Computed values

| Formula | Space group | System | Theory | Remark | Result |
|---|---|---|---|---|---|
| NaRbO (100) | P4/nmm | NaRbO-terminated, with NaRbO beneath, from the bulk band edges | r²SCAN | - | electron affinity -0.2 eV |
| AlAu (100) | P2_1/m | Al-terminated, with Au beneath | r²SCAN | - | work function 4.3 eV |
| gamma-Sn3N4 | - | point defect Sb(Sn), Wyckoff position 16d at (0.5, 0.5, 0.5), chemical potentials set by the host's decomposition phases | r2SCAN with HSE06 band edges | - | formation energy with Fermi level in mid gap -0.35 eV |
| Sc5Te2 (110) | Cmcm | Te-terminated, with Sc, Sc and Te beneath | r²SCAN | - | work function 3.4 eV |
| Ba3SiI2 (001) | Fddd | terminated by a half-occupied layer of Ba, with I beneath, from the bulk band edges | HSE | - | electron affinity 1.8 eV |
| ZnAl10O16 | R3m | O vacancy, site 9b at 0.19 0.81 0.02 | r2SCAN with HSE06 band edges | further charges may be stable | zero phonon line (electron capture at charge +2) 3.37 eV; relaxation energy (electron capture at charge +2) 1.54 eV; mean phonon energy (electron capture at charge +2) 56 meV; lower bound on the Huang Rhys factor (electron capture at charge +2) 27.4; classical barrier to nonradiative capture (electron capture at charge +2) 0.54 eV; emission peak if radiative (electron capture at charge +2) 1.83 eV |
| InGaAs2 | P-4m2 | Al migration by the interstitial mechanism, ordered zinc-blende, charge +3 | r²SCAN | - | migration barrier (within the (0 0 1) plane) 1.18 eV; upper bound on the migration barrier (in all three dimensions) 1.35 eV |
| BaPbSi2O6 | Cmcm | (010) surface, ending in Ba over 4 O | r²SCAN | - | surface energy 0.7 J/m2 |
| CuDy3GeS7 (0001) | P6_3 | terminated by a half-occupied layer of S, with S beneath and, on the other side, terminated by a half-occupied layer of S, with Cu beneath | r²SCAN | - | mean surface energy 0.83 J/m²; mean tensile surface stress averaged over directions 0.4 N/m |
| BaAl2O7B2 | R32 | point defect Si(Al) | r2SCAN with HSE06 band edges | - | unpaired electrons (charge +1) 0.00; unpaired electrons (charge 0) 1; unpaired electrons (charge -1) 0.00 |
| NaPrSe2O8 | P-1 | point defect Va(O), 2i site, fractional coordinates 0.44, 0.41, 0.18, in equilibrium with the competing phases the host would decompose into | r2SCAN with HSE06 band edges | further charges may be stable | formation energy with Fermi level at valence band top (charge +1) -0.83 eV; formation energy with Fermi level at valence band top (charge 0) 0.55 eV |
| podlesnoite (BaCa2C2O6F2) | - | point defect S(F) | r2SCAN with HSE06 band edges | - | transition level above valence band (+3/+2) 0.30 eV; transition level below conduction band (+3/+2) 6.47 eV; transition level above valence band (+2/+1) 0.90 eV; transition level below conduction band (+2/+1) 5.88 eV; transition level above valence band (+1/0) 2.32 eV; transition level below conduction band (+1/0) 4.46 eV |
| Ba2TiO4 | P21/c | Nb on Ti's site | r2SCAN with HSE06 band edges | - | unpaired electrons (charge +1) 0.00; unpaired electrons (charge 0) 1; unpaired electrons (charge -1) 0.00; unpaired electrons (charge -2) 1 |
| Pt2LaBa3O9 (110) | C2/c | terminated by BaO (out of BaPtO), with Ba (out of BaPt), O, 2 O, Pt (out of BaPt), Pt (out of BaPtO) and 2 O beneath | r²SCAN | - | work function 3.1 eV |
| monoclinic HfO2 | - | Va(O)–Va(O) complex | PBE0 | - | binding energy (positive if they attract) (v_O(-1) + v_O(-1) → v_O–v_O(-2)) 0.52 eV; binding energy (positive if they attract) (v_O(-2) + v_O(-1) → v_O–v_O(-3)) 0.55 eV |
| SnHf3O8 (001) | P2 | terminated by 2 O, with HfSn beneath, from the bulk band edges | r²SCAN | - | ionization potential 7.6 eV |